DFT results

Crystal, Symmetry, System, Functional, Remark, Result
α-Ga2O3, R-3c, "phosphorus replacing gallium, charge +2, no free-carrier scattering, 1e20 defects/cm³", r²SCAN + T-matrix and Boltzmann transport, this method missed its lab check on dopants that give free carriers; the defect's scattering is probably a little low, mode-averaged phonon-defect scattering rate at 1.5 THz with only the interatomic force constants (IFCs) perturbed 0.73 ns⁻¹; mode-averaged phonon-defect scattering rate at 2 THz with only the interatomic force constants (IFCs) perturbed 3.1 ns⁻¹; mode-averaged phonon-defect scattering rate at 3 THz with only the interatomic force constants (IFCs) perturbed 48 ns⁻¹; mode-averaged phonon-defect scattering rate at 4 THz with only the interatomic force constants (IFCs) perturbed 77 ns⁻¹; mode-averaged phonon-defect scattering rate at 6 THz with only the interatomic force constants (IFCs) perturbed 71 ns⁻¹; mode-averaged phonon-defect scattering rate at 8 THz with only the interatomic force constants (IFCs) perturbed 97 ns⁻¹
H_i in a-In-Ga-Zn-O (In:Ga:Zn = 2:1:3), -, "162-atom sample no. 5, Fermi level at the conduction band minimum, against ½H2", HISS, a learned potential made the glass; not checked against measurements, "E_f at the most stable site (q = +1) -1.10 eV; formation energy of the charge -1 defect at its most stable site, with only hydrides counted in the -1 state 0.12 eV; formation energy at the energetically preferred site for a hydroxyl beside a pair of trapped electrons, net charge -1 0.27 eV"
corundum (Al2O3), -, "calcium-hydrogen pair (Ca_Al–H_i), charge +1, C1 symmetry", RPBE at r²SCAN's lattice, -, length of the defect's H-O bond 1.004 angstrom; H···O distance from the defect H atom to the nearest acceptor it points toward 1.707 angstrom
polar orthorhombic (Pca21) ZrO2 with Ga on 6.25% of the cation sites and Nb on 6.25% of the cation sites, -, "stress-free, one quasi-random Zr28Ga2Nb2O64 cell, uniform polarization reversal with the polar and spacer layers swapping roles", PBEsol, not checked against measurements, end-point energy difference of the switching path (final minus initial) at fixed dopant arrangement 8.2 meV per formula unit; P_s = ΔP/2 along the c axis 49.4 μC cm⁻²
gas-phase reaction SbMe2(iPr) → SbMe2 + iPr, -, -, ωB97M-V//PBE0-D3(BJ), -, BDE at 298 K 221.1 kJ mol⁻¹; Gibbs free energy of reaction at 298 K and 1 bar 164 kJ mol⁻¹; Gibbs free energy of reaction at 500 K and 1 bar 125 kJ mol⁻¹; Gibbs free energy of reaction at 700 K and 1 bar 87 kJ mol⁻¹
Mo(C6H6)(CO)* → Mo(CO)* + C6H6* on Mo(110) precovered with 8.0 O atoms/nm², -, 1.12 nm² cell, rev-vdW-DF2, "this method missed its lab check on clean surfaces' barriers; the layer rearranges into a higher form than its reference, and a lower one may exist; the barrier may be too high, as the path starts above the reactants' lowest state; only an estimate, as no saddle converged", "energy barrier for the surface reaction from the adsorbed initial state 2.10 eV; E_a,rev (from separately adsorbed products) 1.55 eV"
MoOI4* → MoI4* + O* on the Si-terminated tetragonal MoSi2(112) surface, -, -, optB88-vdW//rev-vdW-DF2, the same calculation in rev-vdW-DF2 missed its lab check; the surface itself rearranges; an earlier saddle may be higher, energy barrier for the surface reaction from the adsorbed initial state 0.24 eV
the reaction SiCl3OC(CH3)(CHC(CH3)(O))* → acac* + SiCl3* on Si-terminated PtSi(011) (axes b < a < c), -, acac: acetylacetonate, harmonic transition-state theory on r²SCAN+rVV10//rev-vdW-DF2, "the same calculation in rev-vdW-DF2 missed its lab check on barriers; a lower, chelated state may have been missed; only an estimate, as no saddle converged", log10 of the forward rate constant in s⁻¹ at 200 °C -1.5; log10 of the forward rate constant in s⁻¹ at 300 °C 1.0; log10 of the forward rate constant in s⁻¹ at 400 °C 2.8
hydrogenated amorphous silicon nitride (SiN:H) with 20% H (modelled as Si44N62H26), -, "reaction Si-H + H2S → Si-SH + H2 of one molecule with one Si-H bond, mean over 3 typical bonds", rev-vdW-DF2 on r²SCAN+rVV10 geometries, "barely checked against measurements; the glass is a bond-switching model; probably about 0.2 eV too low, to judge by coupled cluster on molecules", barrier height ΔE‡ relative to the infinitely separated molecule and glass 1.96 eV
polar Pca2₁ HfO2 containing La on 6.25% of cation sites together with compensating O-site vacancies on 1.56% of O sites, -, "(001) film at -3% biaxial strain, one quasi-random Hf30La2O63 cell", r²SCAN+rVV10, -, ρ 10.607 g/cc; effective frequency of the polar lattice vibrations 317 cm⁻¹
Rh, Fm-3m, "Pt on Rh's site at the 1/2⟨110⟩ 60° dislocation, Burgers vector 1/2⟨110⟩, line along ⟨110⟩, glide plane (111), one defect per 8.0 Å of line", PBEsol, the same calculation in r2SCAN missed its lab check in other metals, "defect–dislocation interaction energy, with attraction counted as positive 0.13 eV"
tetragonal Al2Mg, I4_1/amd, -, PBEsol, not checked against measurements, electron-phonon coupling strength λ 0.461; a-axis transport EPC constant 0.404; transport electron-phonon coupling constant λ_tr along c 0.411; logarithmic average phonon frequency ω_log 21.5 meV